| compound | space group | method | result |
|---|---|---|---|
| rubidium gadolinium molybdenum oxide RbGdMo2O8 | P-3m1 | r²SCAN shifted to the HSE06 gap | index of refraction at 589 nm for light polarized perpendicular to the c-axis 1.81; refractive index along the c axis at 589 nm 1.85 |
| CuFeCm2O6 | P21/c | r²SCAN+U shifted to the HSE06 gap | refractive index along the b axis at 589 nm 3.44; n (λ = 589 nm, E at 9° to a) 3.22; refractive index at 589 nm approximately along c* 3.80 |
| HoOHS | P21/m | r²SCAN shifted to the HSE06 gap | refractive index at 589 nm normal to the ab plane 2.10; refractive index along the b axis at 589 nm 2.14; refractive index at 589 nm for light polarized along a 2.32 |
| indium vanadium oxide InV2O6 | C2 | r²SCAN+U shifted to the HSE06 gap | index of refraction at 589 nm for light polarized 23° from the c-axis 2.64; n (λ = 589 nm, E at 24° to a) 3.09; refractive index along the b axis at 589 nm 3.27 |
| ErGdO2Se | P3m1 | r²SCAN shifted to the HSE06 gap | index of refraction at 589 nm for light polarized perpendicular to the c-axis 2.31; refractive index along the c axis at 589 nm 2.35 |
| Mo3Na2Te3O16 | C2 | r²SCAN shifted to the HSE06 gap | refractive index along the b axis at 589 nm 2.14; index of refraction at 589 nm for light polarized 5° from the c-axis 2.23; refractive index at 589 nm for light polarized almost perpendicular to the bc plane 2.24 |
| MnInO3 | P63/mmc | r²SCAN+U shifted to the HSE06 gap | index of refraction at 589 nm for light polarized perpendicular to the c-axis 2.48; refractive index along the c axis at 589 nm 2.29 |
| MnRbI2Cl | P4/mmm | r²SCAN+U+rVV10 shifted to the HSE06 gap | index of refraction at 589 nm for light polarized perpendicular to the c-axis 2.07; refractive index along the c axis at 589 nm 1.93 |
| MgLiRbPo2 | I-4m2 | r²SCAN shifted to the HSE06 gap+SOC | index of refraction at 589 nm for light polarized perpendicular to the c-axis 2.74; refractive index along the c axis at 589 nm 2.73 |
| FeTe2O5 | Pna21 | r²SCAN+U shifted to the HSE06 gap | refractive index at 589 nm for light polarized along a 2.26; refractive index along the b axis at 589 nm 2.26; refractive index along the c axis at 589 nm 2.23 |
| PaRb2I4Br2 | C2/m | r²SCAN+rVV10 shifted to the HSE06 gap | refractive index at 589 nm for light polarized almost perpendicular to the bc plane 1.83; refractive index along the b axis at 589 nm 1.88; index of refraction at 589 nm for light polarized 7° from the c-axis 1.88 |
| potassium gold selenide KAuSe5 | Ibam | r²SCAN+rVV10 shifted to the HSE06 gap | refractive index at 589 nm for light polarized along a 2.80; refractive index along the b axis at 589 nm 3.54; refractive index along the c axis at 589 nm 3.73 |
| rubidium potassium thallium iodide RbK2Tl3I6 | C2/m | r²SCAN shifted to the HSE06 gap+SOC | index of refraction at 589 nm for light polarized 36° from the c-axis 2.13; refractive index along the b axis at 589 nm 2.14; n (λ = 589 nm, E at 49° to a) 2.14 |
| C4H8N10O6 | P21/c | r²SCAN+rVV10 shifted to the HSE06 gap | index of refraction at 589 nm for light polarized 20° from the c-axis 1.48; refractive index along the b axis at 589 nm 2.05; n (λ = 589 nm, E at 45° to a) 2.05 |
| cesium cobalt oxide Cs2CoO3 | Cmce | r²SCAN+U shifted to the HSE06 gap | refractive index at 589 nm for light polarized along a 2.03; refractive index along the b axis at 589 nm 2.04; refractive index along the c axis at 589 nm 2.05 |
| rubidium thallium bismuth bromide RbTl2BiBr6 | R3 | r²SCAN shifted to the HSE06 gap+SOC | index of refraction at 589 nm for light polarized perpendicular to the c-axis 2.21; refractive index along the c axis at 589 nm 2.17 |